Simulation summary

| Compound | Symmetry | Method | Remark | Formation energy from the elements [eV per atom] |
|---|---|---|---|---|
| NaTaN₂ | I4̄2d | DFT-PBEsol | - | -1.0 |
| Ba₂La₄Sb₃O₂ | I4/mmm | WC | - | -1.8 |
| Ce4TeSe3Cl4 | I4mm | DFT-PBEsol | - | -1.9 |
| ordered SnS₀.₂₅Se₁.₇₅ | Cm | rVV10 | - | -0.3 |
| AgGa3Al | P63mc | WC | doubtful: it includes the strain energy of another functional's geometry | 0.0 |
| TaNbI₆Br₂ | C2 | rVV10 | - | -0.9 |
| Sr₃Cu₄Al₂ | C2/m | PET-OMat-S (machine-learned potential) | - | -0.2 |
| RbSnCl₃ | Amm2 | DFT-PBEsol | - | -1.4 |